DFT results

formula & case & method & minimum adsorbate–surface C–Rh distance [Å] & d(C–O) in the adsorbate [Å] \\
\hline
CO adsorbed on a (111) rhodium surface already carrying 9.9 CO per square nanometer & cell cross-section 1.01 nm^2 & rev-vdW-DF2 & 1.86 & 1.15 \\